Task: estimate the RPA, on RPBE's structures result for the Ta2NbC2(0001) surface (R-3m, rhombohedral) (sites: 1).
Answer: adsorption energy ΔE_ads of H at the random-phase approximation (RPA) level -1.09 eV

Task: estimate the RPA, on RPBE's structures result for the SrPt3Cu2(0001) surface (P6/mmm, hexagonal) (sites: 1).
Answer: adsorption energy ΔE_ads of H at the random-phase approximation (RPA) level -0.73 eV

Q: What does the study of adsorption in the RPA (on RPBE's orbitals and r2SCAN's structures) give for the (110) surface of Cd2V2O7 (C2/m) (sites: 1)?
A: The adsorption energy ΔE_ads of H at the random-phase approximation (RPA) level is 0.20 eV.

Q: What does RPA, on RPBE's structures give for the Mn3Pt(0001) surface (P63/mmc, hexagonal)?
A: The adsorption energy ΔE_ads of H at the random-phase approximation (RPA) level is -0.41 eV.

Q: What does RPA, on RPBE's structures give for the Ti4O5(0 0 1) surface (I4/m, tetragonal) (sites: 1)?
A: The adsorption energy ΔE_ads of H at the random-phase approximation (RPA) level is -0.08 eV.

Task: estimate the RPA, on RPBE's structures result for the RuIr4(3 0 1) surface (I4/m, tetragonal) (sites: 1).
Answer: adsorption energy ΔE_ads of H at the random-phase approximation (RPA) level -0.73 eV

Task: estimate the RPA, on RPBE's structures result for the BaPd2Ga(1 0 0) surface (Pmmn, orthorhombic).
Answer: adsorption energy ΔE_ads of H at the random-phase approximation (RPA) level -0.52 eV, CO adsorption energy (RPA) -0.90 eV and RPA adsorption energy of H relative to that of CO 0.38 eV

Task: estimate the RPA, on RPBE's structures result for the TaRu3(1 1 1) surface (Pm-3m, cubic).
Answer: adsorption energy ΔE_ads of H at the random-phase approximation (RPA) level -0.76 eV

Q: What does RPA, on RPBE's structures give for the (110) surface of NiBe (Pm-3m)?
A: The adsorption energy ΔE_ads of H at the random-phase approximation (RPA) level is -0.76 eV, the CO adsorption energy (RPA) is -1.40 eV and the RPA adsorption energy of H relative to that of CO is 0.64 eV.

Q: What does RPA, on RPBE's structures give for the ZnAl(0001) surface (R-3m, rhombohedral) (sites: 1)?
A: The adsorption energy ΔE_ads of H at the random-phase approximation (RPA) level is 0.47 eV.

Task: estimate the RPA, on RPBE's structures result for the (001) surface of YRh2Ge2 (I4/mmm) (sites: 1).
Answer: adsorption energy ΔE_ads of H at the random-phase approximation (RPA) level -0.10 eV, CO adsorption energy (RPA) -0.70 eV and RPA adsorption energy of H relative to that of CO 0.59 eV

Task: estimate the RPA, on RPBE's structures result for the L12 YPd3(1 1 1) surface (Pm-3m, cubic) (sites: 1).
Answer: adsorption energy ΔE_ads of H at the random-phase approximation (RPA) level -0.83 eV, adsorption energy ΔE_ads of S at the random-phase approximation (RPA) level -1.96 eV and RPA adsorption energy difference ΔE_H* − ΔE_S* 1.13 eV

Q: What does RPA, on RPBE's structures give for the CaPt5As(0 0 1) surface (P4/mmm, tetragonal)?
A: The adsorption energy ΔE_ads of H at the random-phase approximation (RPA) level is -0.45 eV, the CO adsorption energy (RPA) is -1.22 eV and the RPA adsorption energy of H relative to that of CO is 0.77 eV.

Task: estimate the RPA, on RPBE's structures result for the (100) surface of PdSe2 (Pa-3).
Answer: adsorption energy ΔE_ads of H at the random-phase approximation (RPA) level 0.47 eV

Q: What does RPA, on RPBE's structures give for the La2Rh3Ga(10-11) surface (R-3m, rhombohedral)?
A: The adsorption energy ΔE_ads of H at the random-phase approximation (RPA) level is -0.67 eV.

Q: What does RPA, on RPBE's structures give for the (0 0 1) surface of ZrS (zirconium monosulfide) (P4/nmm, tetragonal) (sites: 1)?
A: The adsorption energy ΔE_ads of H at the random-phase approximation (RPA) level is 0.30 eV.

Q: What does RPA, on RPBE's structures give for the ZrNi2Rh(0 0 1) surface (Cmcm, orthorhombic) (sites: 1)?
A: The adsorption energy ΔE_ads of H at the random-phase approximation (RPA) level is -0.91 eV.

Task: estimate the RPA, on RPBE's structures result for the Pd3AuSn2(11-20) surface (P-3m1, trigonal).
Answer: adsorption energy ΔE_ads of H at the random-phase approximation (RPA) level -0.13 eV

Q: What does RPA, on RPBE's structures give for the (112) surface of Mg2Rh4GaGe (P4/mmm)?
A: The adsorption energy ΔE_ads of H at the random-phase approximation (RPA) level is -0.63 eV.

Task: estimate the RPA, on RPBE's structures result for the Ta4NbOs3(0 0 1) surface (Pmmm, orthorhombic) (sites: 1).
Answer: adsorption energy ΔE_ads of H at the random-phase approximation (RPA) level -0.88 eV

Task: estimate the the study of adsorption in the RPA (on RPBE's orbitals and r2SCAN's structures) result for the Cr4Al(1 0 0) surface (I4/m, tetragonal) (sites: 1).
Answer: adsorption energy ΔE_ads of H at the random-phase approximation (RPA) level -0.75 eV, adsorption energy ΔE_ads of N at the random-phase approximation (RPA) level -1.18 eV and RPA adsorption energy difference ΔE_H* − ΔE_N* 0.43 eV

Q: What does RPA, on RPBE's structures give for the (0001) surface of hexagonal YPdAl (P-62m) (sites: 1)?
A: The adsorption energy ΔE_ads of H at the random-phase approximation (RPA) level is -1.02 eV.

Task: estimate the RPA, on RPBE's structures result for the Ti4CO5(1 0 0) surface (C2/m, monoclinic) (sites: 1).
Answer: adsorption energy ΔE_ads of H at the random-phase approximation (RPA) level 0.25 eV